Calculated properties

Compound & System & Functional & Remark & Result \\
\hline
H at an interstitial site in amorphous Ga-Zn oxide (Ga:Zn = 1:2 at. ratio) & 156-atom sample no. 1, Fermi level at the conduction band minimum, against ½H2 & hybrid DFT (HSE06) & a learned potential made the glass; the activation energy is too high, to judge by measurements & lowest formation energy plus long-range migration barrier (charge +1) 0.80 eV \\
a-Ga₂O₃ with interstitial H & mean over samples, Fermi level at the conduction band minimum, against ½H2 & HISS & a learned potential made the glass; the activation energy is too high, to judge by measurements & lowest formation energy plus long-range migration barrier (charge +1) 1.63 eV \\
an O vacancy in amorphous InGaZnO4 (cooled at 270 K/ps) & 168-atom sample no. 3, Fermi level at the conduction band minimum, against ½O2 & hybrid DFT (HSE06) & a learned potential made the glass; not checked against measurements; corrected for the glass's own relaxation & lowest formation energy plus long-range migration barrier (charge +2) 3.65 eV \\
interstitial H in amorphous In-Ga-Zn oxide (In:Ga:Zn = 1:3:6) & 154-atom sample no. 3, Fermi level at the conduction band minimum, against ½H2 & DD-PBE0 & a learned potential made the glass; the activation energy is too high, to judge by measurements & lowest formation energy plus long-range migration barrier (charge +1) 1.05 eV \\